{"formula": "(0001) surface of ruthenium, initially bare, with 4.0 chlorine atoms added per square nanometer", "case": "recoil ejection of RuCl from the surface, kick along the outward normal to the group fragment of 1 Ru and 1 Cl as a whole with ligands that it shared with its neighbours, which has 9 Ru-Ru and 2 Cl-Ru bonds to the surface and whose Ru lies 1.95 Å below the highest atom, 0.76 nm² cell at 0 K, one trajectory after a recoil of 9.425 eV", "xc": "r2SCAN molecular dynamics", "change in potential energy ΔU at t = 15.32 fs [eV]": 1.28, "change in potential energy ΔU at t = 31.47 fs [eV]": 2.69, "change in potential energy ΔU at t = 48.91 fs [eV]": 3.87, "change in potential energy ΔU at t = 69.03 fs [eV]": 5.25, "change in potential energy ΔU at t = 88.5 fs [eV]": 6.11, "change in potential energy ΔU at t = 119.14 fs [eV]": 7.30}
{"formula": "amorphous In-Ga-Zn oxide (In:Ga:Zn = 2:3:1)", "case": "Zn atom (neighbours O at 1.94, 1.95, 2.05 and 2.39 Å; H at 1.67 Å; nearest metal Zn at 2.93 Å; 1.67 Å from the defect) at interstitial H (charge -1; as H on metal; nearest metals Zn at 1.7 Å, Ga at 2.0 Å, In at 2.2 Å, In at 2.3 Å and Zn at 2.9 Å)", "xc": "r2SCAN ΔSCF", "remark": "not checked against measurements; a learned potential made the glass; usually not the lowest form at this charge; without the cell's charged background, about 0.2 eV higher per unit of positive charge", "Zn 2p chemical shift in binding energy, referenced to the average of all Zn sites in the defect-free film [eV]": -0.30}
{"formula": "amorphous Ga-Zn oxide (Ga:Zn = 1:1)", "case": "O atom (bonded to 1 Ga and 3 Zn; 3.93 Å from the defect) at interstitial H (charge -1; as a hydroxyl; nearest metals Zn at 2.6 Å, Ga at 2.6 Å, Zn at 2.7 Å, Zn at 2.8 Å and Ga at 2.9 Å)", "xc": "r²SCAN", "remark": "such values missed their lab check; a learned potential made the glass; metals trap two of the electrons", "¹⁷O quadrupolar coupling constant C_Q [MHz]": 3.11, "asymmetry parameter of the nuclear quadrupole interaction": 0.43}
{"formula": "zinc-blende ZnS", "case": "Nᵢ migration, path: the lowest for long-range travel, charge -1", "xc": "PBEsol", "remark": "a rival form or path lies close; not checked against measurements", "minimum eigenvalue of ΔPij = Pij(saddle) − ⟨Pij(ground state)⟩, averaged over orientations, P being the elastic dipole tensor (positive for expansion) [eV]": -3.8, "intermediate principal component of the activation elastic dipole, saddle point minus orientation-averaged ground state (positive if it expands the crystal) [eV]": 0.6, "ΔP_max, largest principal elastic dipole of the transition state after subtracting the orientation-averaged ground-state dipole (positive for dilatation of the crystal) [eV]": 3.9}
{"formula": "amorphous GeSe2", "case": "reaction Se-Se + H2 → Se-H + H-Se of one molecule with one Se-Se bond, at one 2.41 Å bond picked for a low transition state, with the attacked Se bonded to 1 Ge and 1 Se, and the leaving Se to 1 Se and 1 Ge at an angle of 96° to the bond", "xc": "r2SCAN+rVV10", "remark": "this method missed its lab check on reaction energies; a learned potential made the glass; other bonds change too", "overall reaction energy from the free gas molecule and guest-free glass to the product (negative if downhill) [eV]": -0.02}
{"formula": "the reaction N2O* → N2* + O* on Rh(111) precovered with 9.9 CO per nm²", "case": "1.01 nm² cell", "xc": "RPBE//rev-vdW-DF2", "remark": "the saddle is mainly another motion than the bond's breaking", "reverse Ea relative to isolated adsorbed products [eV]": 2.64, "saddle-point energy with respect to the gaseous reactant [eV]": 1.66, "difference in gas-referenced transition-state energy between the covered and clean surfaces (covered − clean) [eV]": 1.27}
{"formula": "amorphous In-Zn oxide (In:Zn = 5:1)", "case": "In atom (bonded to 5 O at 2.05 to 2.47 Å), defect-free, quenched sample 7", "xc": "r2SCAN with semicore states", "remark": "such values missed their lab check, which had only other elements; a learned potential made the glass", "indium-115 quadrupolar coupling C_Q [MHz]": 287}
{"formula": "F-terminated m-HfO₂(1̄11) (18.3 F nm⁻²)", "case": "Si atom (bonded to 4 O) of intact adsorbed Si(OEt)4, θ = 0.76 nm⁻²", "xc": "PBEsol ΔSCF on r2SCAN+rVV10 geometries", "remark": "not checked against measurements; the surface is metastable, as it has a lower form; a bond of the surface opens", "core-level Si 2p3/2 binding-energy shift (relative to Si bonded to 4 O in gaseous Si(OEt)4) [eV]": 2.11}
{"formula": "H_i in low-density a-InGaZnO₄ (ρ = 5.53 g/cm³)", "case": "simulation cell of 168 atoms, sample ID 6", "xc": "HSE06 + transition-state theory with r2SCAN prefactors", "remark": "a learned potential made the glass; the activation energy is too high, to judge by measurements", "log₁₀ Dq (cm² s⁻¹), q = +1, at 100 °C": -19.3, "log₁₀ Dq (cm² s⁻¹), q = +1, at 200 °C": -15.9, "log₁₀ Dq (cm² s⁻¹), q = +1, at 300 °C": -13.6, "log₁₀ Dq (cm² s⁻¹), q = +1, at 400 °C": -12.0}
{"formula": "α-AlF3(01-12) with one added AlF3 unit", "case": "ligand transfer F* + Zn(acac)2 → acac* + ZnF(acac), which hands acac to the added Al atom (originally bonded to 5 F), 1.92 nm² cell", "xc": "rev-vdW-DF2//r2SCAN+rVV10", "remark": "r2SCAN+rVV10 missed its lab check on barriers; a higher saddle may lie on the way; a lower path may exist; the barrier may be largely the molecule's release from another site; the products lie above the transition state; the saddle covers only part of the step", "activation barrier relative to the adsorbed state [eV]": 1.50, "transition-state energy relative to the separated reactants [eV]": -0.35}
{"formula": "non-crystalline Ga-Zn oxide of metal composition Ga:Zn = 5:1", "case": "O atom (bonded to 2 Ga and 1 Zn; 3.28 Å from the defect) at an O vacancy (charge 0; the missing O was bonded to 3 Ga; nearest metals Ga at 1.4 Å, Ga at 1.6 Å, Ga at 2.6 Å, Ga at 3.3 Å and Ga at 3.3 Å)", "xc": "HSE06 on r2SCAN geometries", "remark": "such values missed their lab check; a learned potential made the glass; includes a lasting rearrangement of the glass", "¹⁷O quadrupolar coupling constant C_Q [MHz]": 5.50}
{"formula": "P-doped amorphous SiO2 (PSG) with eight Si atoms for every P atom (simulation cell Si₃₂P₄O₇₄)", "case": "reaction P-O + H2S → P-SH + H-O of one molecule with one P-O bond, at one 1.58 Å bond between the attacked P (bonded to 4 O) and the leaving O (bonded to 1 P and 1 Si, bond angle 143°), selected for its low transition state", "xc": "rev-vdW-DF2 on r2SCAN+rVV10 geometries", "remark": "the same calculation in r2SCAN+rVV10 missed its lab check on reaction energies; the glass is a bond-switching model", "overall reaction energy from the free gas molecule and guest-free glass to the product (negative if downhill) [eV]": -0.10}
{"formula": "interstitial O atom in the vicinity of the a-ZrO₂/a-Al₂O₃ interface", "case": "in a-ZrO₂, 4.4 Å from interface 2, nearest neighbours 2 O + 1 Zr (q = +2) and 3 Zr (q = -2)", "xc": "HSE06", "remark": "one site in one model", "total spin moment in charge state 0 [Bohr magnetons]": 0.00, "nearest-neighbor distance of the O atom, to O, charge state 0 [Å]": 1.468, "IAO partial charge on O (charge state 0) [e]": -0.42}
{"formula": "wurtzite AlN", "sg": "P63mc", "case": "Mg on Al's site next to Y on Al's site, charge +1, spin 1, about C1 symmetry, nucleus: Y with 5 N at 2.14 to 2.83 Å, part of the defect, 2.19 Å from the atom with the most spin", "xc": "DD-PBE0 on HSE06 geometries", "atomic spin population (Voronoi partitioning) [electrons]": 0.054}
{"formula": "wurtzite BeO", "sg": "P63mc", "case": "Ce on Be's site", "xc": "DD-RSH-CAM", "remark": "not checked against measurements", "full width at half maximum of the emission band at 300 K for electron capture at charge +2 [eV]": 0.87}
{"formula": "amorphous In-Ga oxide (In:Ga = 1:2)", "case": "O atom (bonded to 3 Ga; 3.56 Å from the defect) at interstitial H (charge +1; as a hydroxyl; nearest metals Ga at 2.5 Å, Ga at 2.7 Å, Ga at 2.7 Å, In at 2.7 Å and Ga at 3.3 Å)", "xc": "HSE06 on r2SCAN geometries", "remark": "such values missed their lab check; a learned potential made the glass", "¹⁷O quadrupolar coupling constant C_Q [MHz]": 6.77}
{"formula": "Si–C scission in SiF₃–CH=CH₂ by aqueous OH⁻ (low-k film cluster model, as made or after plasma exposure)", "case": "1 M etchant, 3 more waters treated explicitly, associative channel", "xc": "ωB97M-V/C-PCM//B3LYP-D4", "remark": "this method missed its lab check; no saddle was found, so a constrained structure stands in for it; in ωB97M-V/SMD it lies below a neighboring minimum, so is no barrier from that side", "ΔG‡(TS1) vs. separated reactants (Si–O formation + H transfer, 25 °C) [kJ/mol]": 39.0}
{"formula": "ordered Hf₀.₅Zr₀.₅O₂", "sg": "Pc", "case": "pair made of a tantalum-on-hafnium substitution and a silicon-on-hafnium substitution, ferroelectric orthorhombic phase with alternating (001) planes of Hf and Zr, q = +1", "xc": "r²SCAN", "net Bader charge of one oxygen atom located 1.3 Å from the centre of the defect [e]": -1.27, "net Bader charge of one oxygen atom located 1.5 Å from the centre of the defect [e]": -1.21, "net Bader charge of one oxygen atom located 2.1 Å from the centre of the defect [e]": -1.49, "Bader charge on a single O atom at 2.5 Å from the defect centre, the lower of 2 distinct values there [e]": -1.51, "q_Bader(O) for one atom 2.5 Å from the defect center (higher of 2 distinct values at this distance) [e]": -1.29, "Bader charge on a single O atom at 2.9 Å from the defect centre, the lower of 2 distinct values there [e]": -1.51}
{"formula": "non-crystalline In-Ga oxide of metal composition In:Ga = 1:5", "case": "12 O atoms (those within 4 Å of the defect) at interstitial H (charge -1; as H on metal; nearest metals Ga at 1.5 Å, Ga at 2.2 Å, Ga at 2.6 Å, Ga at 3.2 Å and Ga at 3.3 Å)", "xc": "r²SCAN", "remark": "not checked against measurements; a learned potential made the glass; usually not the lowest form at this charge; without the cell's charged background, about 0.2 eV higher per unit of positive charge", "average initial-state O 1s core-level binding energy shift relative to the same atoms in the defect-free structure [eV]": -0.01}
{"formula": "gas-phase silylation W((CH3)3CN)2(N(CH3)2)2 + SiH4 → W((CH3)3CN)2(N(CH3)2)(SiH3) + HN(CH3)2", "xc": "transition-state theory with Eckart tunneling on r2SCAN-D4//ωB97X-D3(BJ)", "remark": "not checked against measurements", "log10 k at 100 °C (high-pressure limit, k in cm³ molecule⁻¹ s⁻¹)": -31.5, "log10 k at 200 °C (high-pressure limit, k in cm³ molecule⁻¹ s⁻¹)": -27.6, "log10 k at 300 °C (high-pressure limit, k in cm³ molecule⁻¹ s⁻¹)": -25.1, "log10 k at 400 °C (high-pressure limit, k in cm³ molecule⁻¹ s⁻¹)": -23.3}
{"formula": "the reaction SiH3Cl* → SiH3* + Cl* on Co/Si-terminated CoSi(100) precovered with 3.2 Me-amd per nm²", "case": "1.56 nm² cell, Me-amd: N,N'-dimethylacetamidinate", "xc": "RPBE//rev-vdW-DF2", "remark": "not checked against measurements; the surface itself rearranges; the layer rearranges into a higher form than its reference, and a lower one may exist; it may split as it lands; the layer rearranges into a lower form than its reference; the layer has a lower arrangement that the search missed", "ΔrE for separately adsorbed species [eV]": -0.57}
{"formula": "alpha-GaN", "case": "pair made of a gallium monovacancy and an indium-on-gallium substitution, charge -1, spin 1, about Cs symmetry, nucleus: Ga with 4 N at 1.92 to 1.96 Å, 1.92 Å from the atom with the most spin, mean of 2 alike", "xc": "DD-PBE0 on HSE06 geometries", "remark": "the isotropic part lacks core polarization", "⁶⁹Ga isotropic hyperfine coupling [MHz]": -48.6, "axial hyperfine coupling constant b of ⁶⁹Ga (with A∥ = a + 2b) [MHz]": 0.39}
{"formula": "Ti3SiC2", "sg": "P63/mmc", "case": "V on Ti's site, the lowest of the inequivalent sites", "xc": "r²SCAN", "remark": "not checked against measurements", "heat of solution of vanadium (references: bulk V and bulk Ti) [eV]": 0.67}
{"formula": "OH-terminated α-Al₂O₃(0001) with 15.3 bridging OH nm⁻²", "case": "band of the C-C stretch of CH3 bonded to C (mixed with the C-C stretch of C bonded to three C and Ru; skeletal bend at Ru bonded to six C and O; the lower in wavenumber of 2 such; one mode per cell) at the reacting site after the step Ru(dmbd)(CO)3 → Ru(dmbd)(CO)2* + CO (dmbd = 2,3-dimethylbutadiene), supercell cross-section 1.4 nm²", "xc": "PBEsol", "remark": "not checked against measurements; the product may have lower forms", "integrated IR absorption intensity per cell, polarised along the surface normal [km/mol]": 0.6}